Simulation summary

the gas-phase dissociative ionization e⁻ + Mo(O)HCl → MoOCl + H⁺ + 2 e⁻
functional: r2SCAN-D4//ωB97X-D3(BJ)
remark: not checked against measurements
0 K thermochemical limit for the reaction: 16.48 eV

gas-phase dissociative electron attachment e⁻ + Nb(NtBu)Br2 → Nb(NtBu)Br⁻ + Br
functional: PBE0-D3(BJ)//ωB97X-D3(BJ)
remark: not checked against measurements
0 K thermochemical limit for the reaction: 2.77 eV

the gas-phase dissociative ionization e⁻ + Ru(CO)3(PH3) → Ru(CO)3 + PH3⁺ + 2 e⁻
functional: ωB97M-V//ωB97X-D3(BJ)
remark: not checked against measurements
0 K thermochemical limit for the reaction: 11.33 eV

Br-loss channel forming MoO2⁻ in DEA to gaseous MoO2Br
functional: r2SCAN-D4//ωB97X-D3(BJ)
remark: not checked against measurements
0 K thermochemical limit for the reaction: 2.07 eV